First-principles data

the gas-phase ion-pair formation e⁻ + MoO2(NMe2)2 → MoO2(NMe2)⁻ + NMe2⁺ + e⁻; B2GP-PLYP-D3(BJ)//ωB97X-D3(BJ) (remark: not checked against measurements; a ground state's spin is unsure; the ion is taken intact, though it has a lower isomer); thermochemical threshold Eth(0 K): 10.92 eV